crystal	space group	case	functional	magnetic moment [μB/atom]
L10 PdMn	-	+3% uniaxial strain along [001], other dimensions held	v2-sregTM	0.00
1T-VSe2	P-3m1	-	rVV10	0.25